Calculated properties

formula & case & theory & remark & result \\
\hline
TiSi₂O₆ in the amorphous state & one HCl molecule, at one cell's bottleneck, in a ring of 1 Ti, 7 Si and 8 O atoms, centred 1.75 Å from the nearest atom of the undisturbed glass, closest contact H to O 1.73 Å, at the transition state & r2SCAN+rVV10 & a learned potential made the glass; for the intact gas, which may also react with the glass & highest harmonic vibrational wavenumber of the guest in the rigid glass 2620 cm⁻¹; rigid-host harmonic frequency ω of guest mode 2 (in descending order of frequency) 680 cm⁻¹; 3rd highest guest harmonic frequency in the frozen-host approximation 380 cm⁻¹; ω_harm of the guest (4th highest mode, fixed host) 250 cm⁻¹; ω_harm of the guest (5th highest mode, fixed host) 220 cm⁻¹ \\
GeS₂ in the amorphous state & one CH4 molecule, static geometry at the minimum-energy site of one simulation cell, centre 3.77 Å from the closest atom of the guest-free glass, closest contact H···S = 3.24 Å & r2SCAN+rVV10 & a learned potential made the glass & highest harmonic vibrational wavenumber of the guest in the rigid glass 3120 cm⁻¹; rigid-host harmonic frequency ω of guest mode 2 (in descending order of frequency) 3120 cm⁻¹; 3rd highest guest harmonic frequency in the frozen-host approximation 3110 cm⁻¹; ω_harm of the guest (4th highest mode, fixed host) 3000 cm⁻¹; ω_harm of the guest (5th highest mode, fixed host) 1530 cm⁻¹; ω_harm of the guest (6th highest mode, fixed host) 1530 cm⁻¹ \\
amorphous SiO2 & one NH3 molecule, at one cell's bottleneck, in a ring of 11 Si and 11 O atoms, centred 2.2 Å from the nearest atom of the undisturbed glass, closest contact H to O 2.10 Å, at the transition state & r2SCAN+rVV10 & a learned potential made the glass; a lower path may be missing & highest harmonic vibrational wavenumber of the guest in the rigid glass 3690 cm⁻¹; rigid-host harmonic frequency ω of guest mode 2 (in descending order of frequency) 3620 cm⁻¹; 3rd highest guest harmonic frequency in the frozen-host approximation 3510 cm⁻¹; ω_harm of the guest (4th highest mode, fixed host) 1660 cm⁻¹; ω_harm of the guest (5th highest mode, fixed host) 1640 cm⁻¹; ω_harm of the guest (6th highest mode, fixed host) 1100 cm⁻¹ \\
porous OSG low-k dielectric (SiCOH) with Si:CH3 = 3:2 (represented by Si₂₇C₁₈O₄₅H₅₄) & one NO molecule, at the transition state in the bottleneck of one simulation cell, centered 2.66 Å from the nearest atom of the unperturbed glass, shortest contact N···H 2.71 Å & r2SCAN+rVV10 & the glass is a bond-switching model; the search can miss sites where the gas takes an electron or reacts; the top is approximate, as no saddle converged & highest harmonic vibrational wavenumber of the guest in the rigid glass 1990 cm⁻¹; rigid-host harmonic frequency ω of guest mode 2 (in descending order of frequency) 80 cm⁻¹; 3rd highest guest harmonic frequency in the frozen-host approximation 70 cm⁻¹; ω_harm of the guest (4th highest mode, fixed host) 50 cm⁻¹ \\
Na₂Si₂O₅ in the amorphous state & one N2 molecule, static geometry at the minimum-energy site of one simulation cell, centre 2.92 Å from the closest atom of the guest-free glass, closest contact N···Na = 2.46 Å & r2SCAN+rVV10 & a learned potential made the glass; bonds of the glass change & highest harmonic vibrational wavenumber of the guest in the rigid glass 2500 cm⁻¹; rigid-host harmonic frequency ω of guest mode 2 (in descending order of frequency) 180 cm⁻¹; 3rd highest guest harmonic frequency in the frozen-host approximation 170 cm⁻¹; ω_harm of the guest (4th highest mode, fixed host) 160 cm⁻¹; ω_harm of the guest (5th highest mode, fixed host) 100 cm⁻¹; ω_harm of the guest (6th highest mode, fixed host) 60 cm⁻¹ \\
H₁₂Si₁₀₈ model of a-Si:H with 10% H & one NH3 molecule, at one cell's bottleneck, in a ring of 16 Si atoms, centred 0.81 Å from the nearest atom of the undisturbed glass, closest contact H to H 1.64 Å, at the transition state & r2SCAN+rVV10 & a learned potential made the glass; for the intact gas, which may also react with the glass & highest harmonic vibrational wavenumber of the guest in the rigid glass 3440 cm⁻¹; rigid-host harmonic frequency ω of guest mode 2 (in descending order of frequency) 3370 cm⁻¹; 3rd highest guest harmonic frequency in the frozen-host approximation 3260 cm⁻¹; ω_harm of the guest (4th highest mode, fixed host) 1600 cm⁻¹; ω_harm of the guest (5th highest mode, fixed host) 1560 cm⁻¹; ω_harm of the guest (6th highest mode, fixed host) 1300 cm⁻¹ \\
Hf₂Si₂O₅N₂ in the amorphous state & one H2O molecule, static geometry at the minimum-energy site of one simulation cell, centre 2.45 Å from the closest atom of the guest-free glass, closest contact H···O = 1.98 Å & r2SCAN+rVV10 & a learned potential made the glass; for the intact gas, which may also react with the glass & highest harmonic vibrational wavenumber of the guest in the rigid glass 3690 cm⁻¹; rigid-host harmonic frequency ω of guest mode 2 (in descending order of frequency) 3560 cm⁻¹; 3rd highest guest harmonic frequency in the frozen-host approximation 1580 cm⁻¹; ω_harm of the guest (4th highest mode, fixed host) 640 cm⁻¹; ω_harm of the guest (5th highest mode, fixed host) 590 cm⁻¹; ω_harm of the guest (6th highest mode, fixed host) 420 cm⁻¹ \\
Y₂O₃ in the amorphous state & one H2 molecule, static geometry at the minimum-energy site of one simulation cell, centre 2.44 Å from the closest atom of the guest-free glass, closest contact H···O = 2.27 Å & r2SCAN+rVV10 & a learned potential made the glass; for the intact gas, which may also react with the glass & highest harmonic vibrational wavenumber of the guest in the rigid glass 4170 cm⁻¹; rigid-host harmonic frequency ω of guest mode 2 (in descending order of frequency) 660 cm⁻¹; 3rd highest guest harmonic frequency in the frozen-host approximation 610 cm⁻¹; ω_harm of the guest (4th highest mode, fixed host) 410 cm⁻¹; ω_harm of the guest (5th highest mode, fixed host) 340 cm⁻¹; ω_harm of the guest (6th highest mode, fixed host) 240 cm⁻¹ \\
amorphous SiO_x network with stoichiometry x = 1.75 (represented by Si₄₀O₇₀) & one N2 molecule, at one cell's bottleneck, in a ring of 7 Si and 6 O atoms, centred 2.13 Å from the nearest atom of the undisturbed glass, closest contact N to O 2.56 Å, at the transition state & r2SCAN+rVV10 & the glass is a bond-switching model & highest harmonic vibrational wavenumber of the guest in the rigid glass 2480 cm⁻¹; rigid-host harmonic frequency ω of guest mode 2 (in descending order of frequency) 290 cm⁻¹; 3rd highest guest harmonic frequency in the frozen-host approximation 240 cm⁻¹; ω_harm of the guest (4th highest mode, fixed host) 220 cm⁻¹; ω_harm of the guest (5th highest mode, fixed host) 210 cm⁻¹ \\
amorphous GeO2 & one NH3 molecule, at one cell's bottleneck, in a ring of 9 Ge and 9 O atoms, centred 2.01 Å from the nearest atom of the undisturbed glass, closest contact H to O 2.07 Å, at the transition state & r2SCAN+rVV10 & a learned potential made the glass; a lower path may be missing & highest harmonic vibrational wavenumber of the guest in the rigid glass 3560 cm⁻¹; rigid-host harmonic frequency ω of guest mode 2 (in descending order of frequency) 3550 cm⁻¹; 3rd highest guest harmonic frequency in the frozen-host approximation 3440 cm⁻¹; ω_harm of the guest (4th highest mode, fixed host) 1640 cm⁻¹; ω_harm of the guest (5th highest mode, fixed host) 1620 cm⁻¹; ω_harm of the guest (6th highest mode, fixed host) 1190 cm⁻¹ \\
Nb₂O₅ in the amorphous state & one Kr atom, at the transition state in the bottleneck of one simulation cell, centered 1.54 Å from the nearest atom of the unperturbed glass, shortest contact Kr···O 2.62 Å & r2SCAN+rVV10 & a learned potential made the glass; bonds of the glass change; the gas only turns or shifts at the saddle & highest harmonic vibrational wavenumber of the guest in the rigid glass 190 cm⁻¹; rigid-host harmonic frequency ω of guest mode 2 (in descending order of frequency) 120 cm⁻¹ \\
GeSe₂ in the amorphous state & one NH3 molecule, static geometry at the minimum-energy site of one simulation cell, centre 3.22 Å from the closest atom of the guest-free glass, closest contact N···Ge = 2.15 Å & r2SCAN+rVV10 & a learned potential made the glass; bonds of the glass change & ω_harm of the guest (7th highest mode, fixed host) 680 cm⁻¹; ω_harm of the guest (8th highest mode, fixed host) 670 cm⁻¹; ω_harm of the guest (9th highest mode, fixed host) 320 cm⁻¹; ω_harm of the guest (10th highest mode, fixed host) 210 cm⁻¹; ω_harm of the guest (11th highest mode, fixed host) 170 cm⁻¹; ω_harm of the guest (12th highest mode, fixed host) 140 cm⁻¹ \\
amorphous TiO2 & one N2 molecule, at one cell's bottleneck, in a ring of 7 Ti and 7 O atoms, centred 0.75 Å from the nearest atom of the undisturbed glass, closest contact N to O 2.07 Å, at the transition state & r2SCAN+rVV10 & a learned potential made the glass; bonds of the glass change; a lower path may be missing & highest harmonic vibrational wavenumber of the guest in the rigid glass 2320 cm⁻¹; rigid-host harmonic frequency ω of guest mode 2 (in descending order of frequency) 470 cm⁻¹; 3rd highest guest harmonic frequency in the frozen-host approximation 380 cm⁻¹; ω_harm of the guest (4th highest mode, fixed host) 250 cm⁻¹; ω_harm of the guest (5th highest mode, fixed host) 190 cm⁻¹ \\
amorphous MgAl2O4 & one H2O molecule, at one cell's lowest site, centred 1.96 Å from the nearest atom of the undisturbed glass, closest contact H to O 1.49 Å, at rest & r2SCAN+rVV10 & a learned potential made the glass; for the intact gas, which may also react with the glass & highest harmonic vibrational wavenumber of the guest in the rigid glass 3640 cm⁻¹; rigid-host harmonic frequency ω of guest mode 2 (in descending order of frequency) 2890 cm⁻¹; 3rd highest guest harmonic frequency in the frozen-host approximation 1600 cm⁻¹; ω_harm of the guest (4th highest mode, fixed host) 940 cm⁻¹; ω_harm of the guest (5th highest mode, fixed host) 800 cm⁻¹; ω_harm of the guest (6th highest mode, fixed host) 610 cm⁻¹ \\
Y₂Si₂O₇ in the amorphous state & one H2 molecule, at one cell's bottleneck, in a ring of 2 Y, 3 Si and 5 O atoms, centred 1.72 Å from the nearest atom of the undisturbed glass, closest contact H to O 2.18 Å, at the transition state & r2SCAN+rVV10 & a learned potential made the glass & highest harmonic vibrational wavenumber of the guest in the rigid glass 4420 cm⁻¹; rigid-host harmonic frequency ω of guest mode 2 (in descending order of frequency) 1010 cm⁻¹; 3rd highest guest harmonic frequency in the frozen-host approximation 660 cm⁻¹; ω_harm of the guest (4th highest mode, fixed host) 630 cm⁻¹; ω_harm of the guest (5th highest mode, fixed host) 350 cm⁻¹ \\
amorphous As2Se3 & one CH4 molecule, at one cell's lowest site, centred 2.72 Å from the nearest atom of the undisturbed glass, closest contact H to Se 3.02 Å, at rest & r2SCAN+rVV10 & a learned potential made the glass & highest harmonic vibrational wavenumber of the guest in the rigid glass 3110 cm⁻¹; rigid-host harmonic frequency ω of guest mode 2 (in descending order of frequency) 3110 cm⁻¹; 3rd highest guest harmonic frequency in the frozen-host approximation 3110 cm⁻¹; ω_harm of the guest (4th highest mode, fixed host) 2980 cm⁻¹; ω_harm of the guest (5th highest mode, fixed host) 1520 cm⁻¹; ω_harm of the guest (6th highest mode, fixed host) 1520 cm⁻¹ \\